Calculated properties

formula  case  method  remark  log10 of the desorption rate constant in s⁻¹ (200 °C)  log10 of the desorption rate constant in s⁻¹ (300 °C)  log10 of the desorption rate constant in s⁻¹ (400 °C)
Al(dmap)Cl2 adsorbed on Al-terminated Ni2Al3(10-11)  dmap: 1-dimethylamino-2-propoxide  detailed balance with unit sticking on optB88-vdW//rev-vdW-DF2  the same calculation in rev-vdW-DF2 missed its lab check on binding energies  -4.6  -0.7  2.0
adsorbed Al(CH₃)Cl₂ on θ-CuAl₂(101) with mixed Al/Cu termination  -  detailed balance with unit sticking on optB88-vdW//rev-vdW-DF2  the same calculation in rev-vdW-DF2 missed its lab check on binding energies  2.3  4.8  6.5